formula, space group, case, functional, remark, result
AlAg₂BC₂, "P6̄m2, #187", in the Na₂AlBC₂ lattice, GGA-PBEsol, -, avg. NN distance rNN 2.137 Å; average of the 18 shortest interatomic distances from the Ag site 2.941 Å
IrNi5Cu2Al8, Cmmm, "+2% biaxial strain in the (001) plane, other dimensions held", GGA-PBEsol, -, avg. NN distance rNN 2.518 Å; shortest Cu–X distance (X in the first shell) 2.532 Å; longest Cu–neighbour distance in the first coordination sphere 2.568 Å
rutile VO₂, -, "uniaxial ε_[001] = +2.4%, ε⊥ = 0", GGA-PBEsol, -, avg. NN distance rNN 1.925 Å; shortest O–X distance (X in the first shell) 1.925 Å; longest O–neighbour distance in the first coordination sphere 1.929 Å
RuMoWTiO8, Pm, on the lattice of HfMoWTiO8, GGA-PBEsol, -, avg. NN distance rNN 1.950 Å; average of the 6 shortest interatomic distances from the Ru site 2.052 Å
InZr₂C MAX phase, -, "under biaxial strain of +3% in the (0001) plane, other dimensions fixed", r²SCAN, -, avg. NN distance rNN 2.566 Å; shortest Zr–X distance (X in the first shell) 2.344 Å; longest Zr–neighbour distance in the first coordination sphere 2.344 Å
W₃NbS₂Se₆, "Cm, #8", "under biaxial strain of +1.6% in the (001) plane, other dimensions fixed", PBE+D3(BJ), -, avg. NN distance rNN 2.485 Å; shortest S–X distance (X in the first shell) 2.412 Å; longest S–neighbour distance in the first coordination sphere 2.455 Å
Hf3Zr2C2N3, R3m, "+1.6% biaxial strain in the (0001) plane, other dimensions held", GGA-PBE, -, avg. NN distance rNN 2.306 Å; shortest N–X distance (X in the first shell) 2.275 Å; longest N–neighbour distance in the first coordination sphere 2.401 Å
wurtzite GaAs, "P6₃mc, #186", "uniaxial ε_[112̄0] = +3.6%, ε⊥ = 0", GGA-PBE, -, avg. NN distance rNN 2.513 Å; shortest Ga–X distance (X in the first shell) 2.513 Å; longest Ga–neighbour distance in the first coordination sphere 2.539 Å
In₃ScO₆, "R3, #146", "under biaxial strain of +3% in the (0001) plane, other dimensions fixed", GGA-PBEsol, -, avg. NN distance rNN 2.155 Å; shortest In–X distance (X in the first shell) 2.178 Å; longest In–neighbour distance in the first coordination sphere 2.311 Å
KLiBr₂, "P4/mmm, #123", in the LiTlBr₂ lattice, GGA-PBE, -, avg. NN distance rNN 3.282 Å; mean distance between the K site and its first-shell neighbors 3.576 Å
Co₆TaTi, "P4/mmm, #123", under +2.25% shear between [110] and [001], LDA, -, avg. NN distance rNN 2.459 Å; shortest Ta–X distance (X in the first shell) 2.495 Å; longest Ta–neighbour distance in the first coordination sphere 2.535 Å
HfMo3N4, P2/m, +6.75% shear strain between [001] and [010], r²SCAN, -, avg. NN distance rNN 2.139 Å; shortest Mo–X distance (X in the first shell) 2.134 Å; longest Mo–neighbour distance in the first coordination sphere 2.283 Å
ScBN₂, "Cm, #8", "under biaxial strain of +2.4% in the (100) plane, other dimensions fixed", GGA-PBEsol, -, avg. NN distance rNN 1.716 Å; shortest N–X distance (X in the first shell) 1.416 Å; longest N–neighbour distance in the first coordination sphere 2.368 Å
Mo₃NbC₂N₂, "Pm, #6", "under biaxial strain of -2.4% in the (010) plane, other dimensions fixed", r²SCAN, -, avg. NN distance rNN 2.150 Å; shortest Nb–X distance (X in the first shell) 2.168 Å; longest Nb–neighbour distance in the first coordination sphere 2.196 Å
SnGeSi6O16, C2, "+2% biaxial strain in the (010) plane, other dimensions held", GGA-PBEsol, -, avg. NN distance rNN 1.651 Å; shortest O–X distance (X in the first shell) 1.628 Å; longest O–neighbour distance in the first coordination sphere 1.768 Å
Ga₇InP₈, "P3m1, #156", "under biaxial strain of +3% in the (0001) plane, other dimensions fixed", LDA, -, avg. NN distance rNN 2.377 Å; shortest P–X distance (X in the first shell) 2.355 Å; longest P–neighbour distance in the first coordination sphere 2.545 Å
MgZn4S4Se, R3m, "+1.5% uniaxial strain along [1-100], other dimensions held", LDA, -, avg. NN distance rNN 2.329 Å; shortest Zn–X distance (X in the first shell) 2.304 Å; longest Zn–neighbour distance in the first coordination sphere 2.420 Å
PdAu, Pm-3m, on the lattice of PdCu, GGA-PBEsol, -, avg. NN distance rNN 2.566 Å; average of the 8 shortest interatomic distances from the Au site 2.566 Å
ZrSrO₂Br₂, "P4mm, #99", in the CdZrO₂Br₂ lattice, PBE+D3(BJ), -, avg. NN distance rNN 2.460 Å; average of the 4 shortest interatomic distances from the Sr site 2.460 Å
AlYBi₂O₆, "P4/mmm, #123", in the Bi₂ScAlO₆ lattice, GGA-PBE, -, avg. NN distance rNN 2.055 Å; average of the 6 shortest interatomic distances from the Y site 2.037 Å
La4N2Se3, Pnnm, on the lattice of La4N2S3, GGA-PBE, -, avg. NN distance rNN 2.568 Å; mean distance between the Se site and its first-shell neighbors 3.022 Å
Y₂AgGe₂, "P4/mbm, #127", "under biaxial strain of +2% in the (100) plane, other dimensions fixed", GGA-PBE, -, avg. NN distance rNN 2.788 Å; shortest Ag–X distance (X in the first shell) 2.818 Å; longest Ag–neighbour distance in the first coordination sphere 2.876 Å
Sc₂O₂S, "P6₃/mmc, #194", "uniaxial ε_[11̄00] = +1.5%, ε⊥ = 0", GGA-PBEsol, -, avg. NN distance rNN 2.222 Å; shortest Sc–X distance (X in the first shell) 2.101 Å; longest Sc–neighbour distance in the first coordination sphere 2.145 Å
Co2ZrSi6, P-3m1, "+2% biaxial strain in the (11-20) plane, other dimensions held", GGA-PBE, -, avg. NN distance rNN 2.373 Å; shortest Zr–X distance (X in the first shell) 2.796 Å; longest Zr–neighbour distance in the first coordination sphere 3.099 Å
Tl2O, -, "sheet, +3% biaxial strain in its plane", r²SCAN, -, avg. NN distance rNN 2.566 Å; thickness between the outermost atoms 2.966 Å; shortest Tl–X distance (X in the first shell) 2.566 Å; longest Tl–neighbour distance in the first coordination sphere 2.566 Å
AlInPSb, "Pmm2, #25", in the InGaPSb lattice, GGA-PBE, -, avg. NN distance rNN 2.555 Å; average of the 4 shortest interatomic distances from the Al site 2.566 Å
Sn₃PO₄F₃, "R3, #146", "uniaxial ε_[11̄00] = +1.6%, ε⊥ = 0", GGA-PBE, -, avg. NN distance rNN 1.865 Å; shortest F–X distance (X in the first shell) 2.117 Å; longest F–neighbour distance in the first coordination sphere 2.335 Å
NbWS4, -, "sheet, +1% biaxial strain in its plane", GGA-PBE, -, avg. NN distance rNN 2.438 Å; thickness between the outermost atoms 3.120 Å; shortest Nb–X distance (X in the first shell) 2.467 Å; longest Nb–neighbour distance in the first coordination sphere 2.497 Å
Ga₃AlAs₂Bi₂, "Pm, #6", "under biaxial strain of +2% in the (001) plane, other dimensions fixed", GGA-PBE, -, avg. NN distance rNN 2.602 Å; shortest Al–X distance (X in the first shell) 2.615 Å; longest Al–neighbour distance in the first coordination sphere 2.809 Å
FeS, -, free-standing 2D crystal, GGA-PBEsol, "doubtful: the cells may be in different spin or electronic states, so their differences needn't come from the stated change", avg. NN distance rNN 2.147 Å; thickness between the outermost atoms 2.425 Å; length of lattice vector a 3.542 Å; average of the 4 shortest interatomic distances from the S site 2.147 Å
Sn₂CdMgO₄, "Pm, #6", in the MgCdZn₂O₄ lattice, GGA-PBEsol, -, avg. NN distance rNN 1.975 Å; average of the 4 shortest interatomic distances from the Sn site 2.137 Å
InSbSTe₂, -, free-standing 2D crystal, GGA-PBEsol, -, avg. NN distance rNN 2.826 Å; thickness between the outermost atoms 6.744 Å; length of lattice vector a 4.129 Å; average of the 6 shortest interatomic distances from the In site 2.960 Å